Computed values

a film of Hf(0001) on trigonal SiO₂(10-10) was studied in r2SCAN+rVV10, where its interface dipole equals 0.90 eV.
Within HSE06, Ca5Cu6O12 in P2/c is found to have a sizes of the largest moments within atomic spheres (Cu) of 0.72 μB and a sizes of the largest moments within atomic spheres (O) of 0.14 μB.
Within r2SCAN+rVV10, AuSb₂Te in R-3m is found to have a field gradient Vzz (Au) of 6.34 ×10²¹ V/m², a field gradient's asymmetry (Au) of 0.00, a quadrupole coupling size (Au) of 83.9 MHz and a highest NQR line (Au) of 41.9 MHz.
K₃Fe₂Br₈ in P-1 was studied in HSE06, where its calculated band gap equals 0.87 eV.